Q: What does r2SCAN+rVV10 give for the X1-La2SiO5 (010)/ε-GaSe (0001) interface?
A: The work of separation is 0.33 J/m², the shortest distance across is 2.82 Å and the interface dipole is 0.07 eV.

Task: estimate the r2SCAN+rVV10 result for RuAl (110) bonded to PdSi (011) (remark: this method failed its lab check).
Answer: work of separation 3.10 J/m², work of adhesion (at most twice the metal's surface energy) 3.10 J/m² and contact angle 82 degrees

Q: What does r2SCAN+rVV10 give for Fe (110) bonded to RuSi (110)?
A: The work of separation is 4.49 J/m², the work of adhesion (at most twice the metal's surface energy) is 4.49 J/m², the contact angle is 54 degrees and the spacing is 1.99 Å.

Q: What does r2SCAN+rVV10 give for Pm-3m TiTc(110) on Pm-3m ZrIr3(110)?
A: The work of separation is 5.52 J/m², the shortest distance across is 2.40 Å and the contact potential is -0.25 eV.

Task: estimate the r2SCAN+rVV10 result for the hexagonal InGaO3 (0001)/trigonal MgAl2C2 (0001) interface.
Answer: work of separation 1.48 J/m², shortest distance across 1.84 Å and interface dipole -0.14 eV

Task: estimate the r2SCAN+rVV10 result for the chalcopyrite CuAlTe2 (110)/cubic InAs (110) interface.
Answer: work of separation 1.19 J/m², shortest distance across 2.34 Å and interface dipole 0.17 eV

Q: What does r2SCAN+rVV10 give for the cubic Cu3Au (110)/tetragonal InGaSb2 (100) [zincblende (110)] interface (remark: this method failed a lab check: work of separation)?
A: The work of separation is 1.80 J/m².

Q: What does r2SCAN+rVV10 give for the rhombohedral BaTiO3 (11-20)/CaFe2O4-type SrY2O4 (001) interface?
A: The work of separation is 1.47 J/m², the shortest distance across is 1.93 Å and the interface dipole is 0.25 eV.

Q: What does r2SCAN+rVV10 give for Ca (111) bonded to Sc-terminated ScB2 (11−21)?
A: The work of separation is 1.48 J/m², the work of adhesion (at most twice the metal's surface energy) is 1.12 J/m², the contact angle is 0 degrees and the spacing is 2.10 Å.

Task: estimate the r2SCAN+rVV10 result for P-6m2 LiPd(10-10) on F-43m TaRuSb(110) (remark: this method failed a lab check: work of separation).
Answer: work of separation 2.98 J/m²

Task: estimate the r2SCAN+rVV10 result for Pb (111) bonded to NbC (110).
Answer: work of separation 2.11 J/m², work of adhesion (at most twice the metal's surface energy) 0.93 J/m², contact angle 0 degrees and spacing 2.22 Å

Q: What does r2SCAN+rVV10 give for Pm-3m CuAu3(111) on P63/mmc La(0001)?
A: The work of separation is 2.81 J/m², the shortest distance across is 2.78 Å and the contact potential is 1.78 eV.

Q: What does r2SCAN+rVV10 give for Cu(001) on AlF3(11−20) (rhombohedral trifluoride structure) (remark: this method failed a lab check: a work of adhesion's change between two substrates)?
A: The work of separation is 0.30 J/m², the work of adhesion (at most twice the metal's surface energy) is 0.30 J/m² and the contact angle is 148 degrees.

Task: estimate the r2SCAN+rVV10 result for the orthorhombic GeS (100)/rhombohedral InGaZnO4 (11-20) interface.
Answer: work of separation 0.69 J/m², shortest distance across 1.92 Å and interface dipole 0.09 eV

Task: estimate the r2SCAN+rVV10 result for P6322 SrTa4O11(10-12) on P63/mmc MoS2(0001).
Answer: work of separation 0.43 J/m², shortest distance across 2.72 Å and interface dipole 0.45 eV

Q: What does r2SCAN+rVV10 give for I41md TaAs(101) on P63/mmc Nb2GaC(10-10)?
A: The work of separation is 2.13 J/m², the shortest distance across is 2.36 Å and the contact potential is 0.55 eV.

Q: What does r2SCAN+rVV10 give for the trigonal Ti2O (0001)/rhombohedral YOF (0001) interface (remark: this method failed a lab check: work of separation)?
A: The work of separation is 0.98 J/m².

Q: What does r2SCAN+rVV10 give for R-3m AgScO2(0001) on 6H SiC(0001)B?
A: The work of separation is 2.91 J/m², the shortest distance across is 1.68 Å and the interface dipole is -3.15 eV.

Task: estimate the r2SCAN+rVV10 result for I-42d CdSnAs2(100) on I-42d CuInTe2(001), fit 2.
Answer: work of separation 1.36 J/m², shortest distance across 2.36 Å and interface dipole 0.10 eV

Task: estimate the r2SCAN+rVV10 result for P63/mmc SrAgP(10-10) on P4/nmm SnO(001).
Answer: work of separation 0.47 J/m², shortest distance across 2.61 Å and interface dipole -0.39 eV

Task: estimate the r2SCAN+rVV10 result for the orthorhombic LaYO3 (100)/orthorhombic SnS (100) interface.
Answer: work of separation 0.70 J/m², shortest distance across 2.20 Å and interface dipole -0.89 eV

Task: estimate the r2SCAN+rVV10 result for the B2 VTc (100)/cubic PbSe (100) interface (remark: this method failed a lab check: work of separation).
Answer: work of separation 2.70 J/m²

Task: estimate the r2SCAN+rVV10 result for the MoSi2-type TaNi2 (001)/rutile IrO2 (110) interface.
Answer: work of separation 4.01 J/m², shortest distance across 2.00 Å and contact potential -0.81 eV

Task: estimate the r2SCAN+rVV10 result for the TiO2 (112) [I4_1/amd]/tetragonal WO3 (001) interface.
Answer: work of separation 1.14 J/m², shortest distance across 1.98 Å and interface dipole 0.43 eV